Simulation summary

compound	space group	functional	remark	result
FeInMn2PdRh3	Pmn21, No. 31	r2SCAN meta-GGA	-	largest local moment 3.99 Bohr magnetons; volume magnetization μ0M 1.35 T; magnitude of the spin polarization at the Fermi level 4 %; energetic preference for ferromagnetism over the lowest-lying alternative ordering 40 meV per magnetic atom
Cu4GaO24Ru4Ti3	Immm, No. 71	r2SCAN meta-GGA	-	largest local moment 0.68 Bohr magnetons; volume magnetization μ0M 0.00 T; magnitude of the spin polarization at the Fermi level 0.00 %; energetic preference for ferromagnetism over the lowest-lying alternative ordering -10 meV per magnetic atom
Ga2Mg4Ni3O10	C2/m, No. 12	HSE06 hybrid DFT	-	largest local moment 1.68 Bohr magnetons; volume magnetization μ0M 0.00 T; energetic preference for ferromagnetism over the lowest-lying alternative ordering -1.1 meV per magnetic atom
EuF2	Fm-3m	HSE06 hybrid DFT	the magnetic order is undecided	largest local moment 6.82 Bohr magnetons; volume magnetization μ0M 0.00 T; energetic preference for ferromagnetism over the lowest-lying alternative ordering -1 meV per magnetic atom
BCr2Si3Ta3	P63/mcm, No. 193	r2SCAN meta-GGA	-	largest local moment 2.15 Bohr magnetons; volume magnetization μ0M 0.00 T; magnitude of the spin polarization at the Fermi level 0.00 %; energetic preference for ferromagnetism over the lowest-lying alternative ordering -131 meV per magnetic atom
CCo48Si23	Pm, No. 6	r2SCAN meta-GGA	-	largest local moment 1.57 Bohr magnetons; volume magnetization μ0M 0.59 T; magnitude of the spin polarization at the Fermi level 32 %; energetic preference for ferromagnetism over the lowest-lying alternative ordering 10 meV per magnetic atom
O4PuTl2	Pbam, No. 55	r2SCAN meta-GGA	the magnetic order is undecided	largest local moment 1.91 Bohr magnetons; volume magnetization μ0M 0.18 T
Gd3HfKMgO8	P-421m, No. 113	r2SCAN meta-GGA	the magnetic order is undecided	largest local moment 6.82 Bohr magnetons; volume magnetization μ0M 0.00 T; energetic preference for ferromagnetism over the lowest-lying alternative ordering -2 meV per magnetic atom
Li2Al2VO5	C2/m	r2SCAN+U	-	largest local moment 2.14 Bohr magnetons; volume magnetization μ0M 0.00 T; energetic preference for ferromagnetism over the lowest-lying alternative ordering -230 meV per magnetic atom
F48LaV15	P-1, No. 2	r2SCAN+U	-	largest local moment 1.55 Bohr magnetons; volume magnetization μ0M 0.42 T; energetic preference for ferromagnetism over the lowest-lying alternative ordering 1 meV per magnetic atom
HgTi	P4/nmm, No. 129	r2SCAN meta-GGA	-	largest local moment 1.05 Bohr magnetons; volume magnetization μ0M 0.00 T; magnitude of the spin polarization at the Fermi level 0.00 %; energetic preference for ferromagnetism over the lowest-lying alternative ordering -10 meV per magnetic atom
GaMnO3	Ibca, No. 73	r2SCAN meta-GGA	-	largest local moment 3.26 Bohr magnetons; volume magnetization μ0M 0.00 T; energetic preference for ferromagnetism over the lowest-lying alternative ordering -41 meV per magnetic atom
GdSc22TiTe12S24	Pm	r2SCAN+rVV10	the magnetic order is undecided	largest local moment 6.95 Bohr magnetons; volume magnetization μ0M 0.06 T; energetic preference for ferromagnetism over the lowest-lying alternative ordering 0.0 meV per magnetic atom
Bi3Nb11O36RhW	P1, No. 1	r2SCAN meta-GGA	the magnetic order is undecided	largest local moment 2.14 Bohr magnetons; volume magnetization μ0M 0.05 T; energetic preference for ferromagnetism over the lowest-lying alternative ordering 0.0 meV per magnetic atom
Co3Sb4Th3	I-43d, No. 220	r2SCAN meta-GGA	-	largest local moment 1.08 Bohr magnetons; volume magnetization μ0M 0.16 T; magnitude of the spin polarization at the Fermi level 100 %
Ag3O16S4	P-1, No. 2	r2SCAN meta-GGA	-	largest local moment 0.47 Bohr magnetons; volume magnetization μ0M 0.00 T; energetic preference for ferromagnetism over the lowest-lying alternative ordering -4 meV per magnetic atom
FeO48PSi22	P1, No. 1	r2SCAN meta-GGA	the magnetic order is undecided	largest local moment 3.73 Bohr magnetons
B3Co10Mn	Fm-3m, No. 225	r2SCAN meta-GGA	-	largest local moment 3.41 Bohr magnetons; volume magnetization μ0M 1.46 T; magnitude of the spin polarization at the Fermi level 49 %; energetic preference for ferromagnetism over the lowest-lying alternative ordering 17 meV per magnetic atom
Fe3Ta4	P6/mmm, No. 191	r2SCAN meta-GGA	-	largest local moment 2.09 Bohr magnetons; volume magnetization μ0M 0.54 T; magnitude of the spin polarization at the Fermi level 23 %; energetic preference for ferromagnetism over the lowest-lying alternative ordering 11 meV per magnetic atom
NaCrF6	R-3	r2SCAN+U	the magnetic order is undecided	largest local moment 0.86 Bohr magnetons; volume magnetization μ0M 0.11 T; energetic preference for ferromagnetism over the lowest-lying alternative ordering 0.0 meV per magnetic atom
As7Ba8Cu3HO32S	P1, No. 1	r2SCAN+U	the magnetic order is undecided	largest local moment 0.71 Bohr magnetons; volume magnetization μ0M 0.01 T; energetic preference for ferromagnetism over the lowest-lying alternative ordering -7 meV per magnetic atom
Ca9Cd2CoO36Zr12	P1, No. 1	r2SCAN meta-GGA	the magnetic order is undecided	largest local moment 2.59 Bohr magnetons; volume magnetization μ0M 0.04 T; energetic preference for ferromagnetism over the lowest-lying alternative ordering 0.0 meV per magnetic atom
Ni9Pt	P4/nmm, No. 129	r2SCAN meta-GGA	the magnetic order is undecided	largest local moment 0.87 Bohr magnetons; volume magnetization μ0M 0.74 T; magnitude of the spin polarization at the Fermi level 74 %; energetic preference for ferromagnetism over the lowest-lying alternative ordering 1 meV per magnetic atom
Al9Mg2Nb2Sc2Zr4	P-6m2, No. 187	r2SCAN meta-GGA	the magnetic order is undecided	largest local moment 0.08 Bohr magnetons; volume magnetization μ0M 0.02 T; magnitude of the spin polarization at the Fermi level 8 %; energetic preference for ferromagnetism over the lowest-lying alternative ordering 1 meV per magnetic atom
C3Ni2Ti4	P-3m1, No. 164	r2SCAN meta-GGA	the magnetic order is undecided	largest local moment 0.39 Bohr magnetons; volume magnetization μ0M 0.00 T; magnitude of the spin polarization at the Fermi level 0.00 %; energetic preference for ferromagnetism over the lowest-lying alternative ordering 0.0 meV per magnetic atom
BiO3V	R3c, No. 161	r2SCAN meta-GGA	-	largest local moment 1.50 Bohr magnetons; volume magnetization μ0M 0.38 T; energetic preference for ferromagnetism over the lowest-lying alternative ordering 1 meV per magnetic atom
YbMn2AsN	Cmcm	r2SCAN meta-GGA	-	largest local moment 2.97 Bohr magnetons; volume magnetization μ0M 0.00 T; magnitude of the spin polarization at the Fermi level 0.00 %; energetic preference for ferromagnetism over the lowest-lying alternative ordering -305 meV per magnetic atom
GeVZr	P4/nmm, No. 129	r2SCAN meta-GGA	-	largest local moment 0.94 Bohr magnetons; volume magnetization μ0M 0.00 T; magnitude of the spin polarization at the Fermi level 0.00 %; energetic preference for ferromagnetism over the lowest-lying alternative ordering -14 meV per magnetic atom
FeO32Ti15	I-4m2, No. 119	r2SCAN+U	the magnetic order is undecided	largest local moment 3.39 Bohr magnetons; volume magnetization μ0M 0.08 T; energetic preference for ferromagnetism over the lowest-lying alternative ordering 0.0 meV per magnetic atom
Ag8Al5F28K2Mn	P2, No. 3	r2SCAN+rVV10	the magnetic order is undecided	largest local moment 3.30 Bohr magnetons; volume magnetization μ0M 0.08 T; energetic preference for ferromagnetism over the lowest-lying alternative ordering 0.0 meV per magnetic atom
Ni5Pt3	Immm	r2SCAN meta-GGA	-	largest local moment 0.93 Bohr magnetons; volume magnetization μ0M 0.62 T; magnitude of the spin polarization at the Fermi level 79 %; energetic preference for ferromagnetism over the lowest-lying alternative ordering 43 meV per magnetic atom
MgO8V4	Imm2, No. 44	HSE06 hybrid DFT	-	largest local moment 1.46 Bohr magnetons; volume magnetization μ0M 0.00 T; energetic preference for ferromagnetism over the lowest-lying alternative ordering -11 meV per magnetic atom